Computed values

When CaCdZn3Se5 in Imm2 is calculated with PBEsol, the harmonic mean of the directional hole effective masses is 0.715 m₀.